DFT results

a single Mo adatom at a B step (with a triangular microfacet) of Cu(111) by RPBE (remark: the same calculation in r2SCAN+rVV10 missed its lab check on barriers; the adatom is metastable, as it's lower once it enters or rearranges the surface) => Ea for hopping on the upper terrace 0.012 eV
one adsorbed antimony atom at a step with a triangular microfacet (B type) on the (111) surface of gold by PBEsol (remark: the same calculation in r2SCAN+rVV10 missed its lab check on barriers) => Ea for hopping on the upper terrace 0.138 eV, energy barrier for hops parallel to the step, at its lower edge 0.455 eV, downhill hopping barrier across the step, from the upper edge 0.729 eV, saddle-point energy for hopping down the step relative to the terrace-diffusion saddle point 0.390 eV, Ea for step descent by exchange (initial state at the upper step edge) 0.214 eV, ES barrier for descent by exchange, E_saddle(step) − E_saddle(terrace) -0.125 eV
a single Sb adatom at an A step (with a square microfacet) of Al(111) by RPBE (remark: the same calculation in r2SCAN+rVV10 missed its lab check on barriers) => Ea for hopping on the upper terrace 0.209 eV, energy barrier for hops parallel to the step, at its lower edge 0.361 eV, downhill hopping barrier across the step, from the upper edge 0.437 eV, saddle-point energy for hopping down the step relative to the terrace-diffusion saddle point 0.215 eV, Ea for step descent by exchange (initial state at the upper step edge) 0.496 eV, ES barrier for descent by exchange, E_saddle(step) − E_saddle(terrace) 0.274 eV
single Al atom adsorbed at a close-packed step of Ta(110) by r2SCAN+rVV10 (remark: this method missed its lab check on barriers; the program warned about an electronic state; the slab's magnetism may be an artefact) => Ea for hopping on the upper terrace 0.377 eV, downhill hopping barrier across the step, from the upper edge 1.015 eV, saddle-point energy for hopping down the step relative to the terrace-diffusion saddle point 0.575 eV, Ea for step descent by exchange (initial state at the upper step edge) 0.464 eV, ES barrier for descent by exchange, E_saddle(step) − E_saddle(terrace) 0.024 eV
one adsorbed indium atom at a step with a triangular microfacet (B type) on the (0001) surface of ruthenium by RPBE (remark: the same calculation in r2SCAN+rVV10 missed its lab check on barriers) => Ea for hopping on the upper terrace 0.052 eV, energy barrier for hops parallel to the step, at its lower edge 0.239 eV, downhill hopping barrier across the step, from the upper edge 0.313 eV, saddle-point energy for hopping down the step relative to the terrace-diffusion saddle point 0.342 eV
a single Pd adatom at an A step (with a square microfacet) of Hf(0001) by PBEsol (remark: the same calculation in r2SCAN+rVV10 missed its lab check on barriers) => Ea for hopping on the upper terrace 0.318 eV, energy barrier for hops parallel to the step, at its lower edge 0.515 eV, downhill hopping barrier across the step, from the upper edge 1.230 eV, saddle-point energy for hopping down the step relative to the terrace-diffusion saddle point 1.005 eV, Ea for step descent by exchange (initial state at the upper step edge) 0.902 eV, ES barrier for descent by exchange, E_saddle(step) − E_saddle(terrace) 0.677 eV
single Mo atom adsorbed at a close-packed step of V(110) by r2SCAN+rVV10 (remark: this method missed its lab check on barriers; the adatom is metastable, as it's lower once it enters or rearranges the surface) => Ea for hopping on the upper terrace 0.202 eV, downhill hopping barrier across the step, from the upper edge 1.901 eV, saddle-point energy for hopping down the step relative to the terrace-diffusion saddle point 1.959 eV, Ea for step descent by exchange (initial state at the upper step edge) 0.155 eV, ES barrier for descent by exchange, E_saddle(step) − E_saddle(terrace) 0.213 eV
single Bi atom adsorbed at a close-packed step of Rh(100) by PBEsol (remark: the same calculation in r2SCAN+rVV10 missed its lab check on barriers) => Ea for hopping on the upper terrace 0.892 eV, energy barrier for hops parallel to the step, at its lower edge 0.504 eV, downhill hopping barrier across the step, from the upper edge 1.299 eV, saddle-point energy for hopping down the step relative to the terrace-diffusion saddle point 0.466 eV, Ea for step descent by exchange (initial state at the upper step edge) 1.611 eV, ES barrier for descent by exchange, E_saddle(step) − E_saddle(terrace) 0.778 eV
single Zn atom adsorbed at a close-packed step of W(110) by RPBE (remark: the same calculation in r2SCAN+rVV10 missed its lab check on barriers) => Ea for hopping on the upper terrace 0.222 eV, energy barrier for hops parallel to the step, at its lower edge 0.283 eV, downhill hopping barrier across the step, from the upper edge 0.295 eV, saddle-point energy for hopping down the step relative to the terrace-diffusion saddle point 0.094 eV
one adsorbed tungsten atom at a step with a triangular microfacet (B type) on the (111) surface of iridium by RPBE (remark: the same calculation in r2SCAN+rVV10 missed its lab check on barriers; the search for paths was incomplete; the adatom is metastable, as it's lower once it enters or rearranges the surface; a saddle lies slightly off the traced path) => Ea for hopping on the upper terrace 0.638 eV, energy barrier for hops parallel to the step, at its lower edge 0.850 eV, downhill hopping barrier across the step, from the upper edge 0.583 eV, saddle-point energy for hopping down the step relative to the terrace-diffusion saddle point 0.229 eV, Ea for step descent by exchange (initial state at the upper step edge) 0.395 eV, ES barrier for descent by exchange, E_saddle(step) − E_saddle(terrace) 0.040 eV
a single Al adatom at an A step (with a square microfacet) of Ti(0001) by PBEsol (remark: the same calculation in r2SCAN+rVV10 missed its lab check on barriers) => Ea for hopping on the upper terrace 0.115 eV, energy barrier for hops parallel to the step, at its lower edge 0.360 eV, downhill hopping barrier across the step, from the upper edge 1.130 eV, saddle-point energy for hopping down the step relative to the terrace-diffusion saddle point 0.965 eV, Ea for step descent by exchange (initial state at the upper step edge) 0.252 eV, ES barrier for descent by exchange, E_saddle(step) − E_saddle(terrace) 0.087 eV